Calculations on the reaction [C6H6N]H* + Ru(EtCp)2 → [C6H6N]Ru(EtCp)* + EtCpH (Ru(EtCp)2 = bis(ethylcyclopentadienyl)ruthenium) at a full inhibitor layer of aniline (bound by aniline → aniline*; 3.3 per nm²), less one molecule per cell, on HfO₂ (amorphous, 6.7 surface F per nm²) (1.19 nm² surface unit cell) with ωB97M-V//r2SCAN+rVV10 (remark: not checked against measurements; one patch of a glass that a learned potential made; other bonds change too; the slab has a lower form) yield a final-state energy with products adsorbed, relative to reactants at infinite separation of 1.27 eV and an overall reaction energy, separated reactants to separated products of 2.16 eV.
With r2SCAN+rVV10, we obtain for the reaction HfCp(NMe2)3 → C11H22HfN3* + H* (by C-H scission; HfCp(NMe2)3 = (cyclopentadienyl)tris(dimethylamido)hafnium) at a full inhibitor layer of aniline (bound by aniline → C6H6N* + ½ H2; 2.7 per nm²) on bare W(110) slab (1.48 nm² surface unit cell) a Bader atomic charge of the W atom taking part in the reaction, at the transition state of 0.12 e, a Bader atomic charge of the C atom taking part in the reaction, at the transition state of 0.48 e and a Bader atomic charge of the H atom taking part in the reaction, at the transition state of -0.32 e.
Calculations on TiI4 adsorbed on a full inhibitor layer of aniline (bound by aniline → C6H6N* + ½ H2; 4.5 per nm²) on bare TiN(100) (1.78 nm² cell, gas at 10 Pa) with transition-state theory on r2SCAN+rVV10 (remark: not checked against measurements; with estimated vibrations) yield a log₁₀ of the equilibrium fractional surface coverage of the undissociated molecule at 400 °C, reactions excluded of -10.6.
With transition-state theory on rev-vdW-DF2//r2SCAN+rVV10, we obtain for RuO4 adsorbed on a full inhibitor layer of octylphosphonic acid (bound by OctPO3H2 → PC8H18O3* + ½ H2; 5.4 per nm²) on bare Cu(111) slab (1.48 nm² surface unit cell) (remark: not checked against measurements; with estimated vibrations) a log10 of the first-order rate constant for molecular desorption in s⁻¹ at 150 °C of 12.9.
Calculations on the reaction Ru(tmm)(CO)3 → Ru(tmm)(CO)2* + CO (Ru(tmm)(CO)3 = tricarbonyl(trimethylenemethane)ruthenium) at a full inhibitor layer of (dimethylamino)dimethyl(octyl)silane (bound by SiMe2(nOct)(NMe2) + H* → SiC10H23* + C2H7N; 2.8 per nm²), less one molecule per cell, on a-SiO₂ with a surface OH coverage of 4.1 per nm² (1.45 nm² surface unit cell) with ωB97M-V//r2SCAN+rVV10 (remark: not checked against measurements; one patch of a glass that a learned potential made; the reference layer relaxed to a lower form; the slab has a lower form) yield a final-state energy with products adsorbed, relative to reactants at infinite separation of 0.55 eV.
Calculations on the reaction [C3H4F3S]* + Ru(tmm)(CO)3 → [C3H4F3S]Ru(tmm)(CO)2* + CO (Ru(tmm)(CO)3 = tricarbonyl(trimethylenemethane)ruthenium) at a full inhibitor layer of CF3C2H4SH (bound by CF3C2H4SH → C3H4SF3* + ½ H2; 5.7 per nm²) on bare Ru(0001) slab (1.57 nm² surface unit cell) with rev-vdW-DF2//r2SCAN+rVV10 (remark: not checked against measurements; from a constrained structure, not a true saddle; its electronic state is in doubt) yield a ΔE‡ relative to the separated reactants of 9.85 eV and an activation barrier from the adsorbed state of 10.09 eV.
With transition-state theory on r2SCAN+rVV10, we obtain for the reaction MoOCl3* + H2 → MoHCl3(OH)* on hydroxylated monoclinic ZrO₂(-111), with 4.5 bridging OH per nm², carrying the product of O-H* + MoOCl₄ → O-MoOCl₃* + HCl (10 Pa gas pressure, 1.33 nm² cell) (remark: not checked against measurements; with estimated vibrations) a log10 of the pre-exponential factor for the reaction from the adsorbed state in s⁻¹ at 250 °C of 11.5 and a common logarithm of the forward reaction rate coefficient (per second, from the adsorbed state) at 250 °C of -7.7.